DFT results

Fe3Al (Fm-3m)
functional: vdW-DF-cx
mean atomic volume: 11 Å^3/atom

AlCV2 MAX phase
functional: vdW-DF2
isotropic shear modulus: 115 GPa
Young's modulus of a randomly oriented polycrystal: 276 GPa
ν_iso: 0.201
C11: 289 GPa
C12: 64.0 GPa
C13: 97.4 GPa
experiment: shear modulus = 116 GPa, Young's modulus = 277 GPa (polycrystal, sound velocity), Poisson's ratio = 0.2 (211 MAX phase)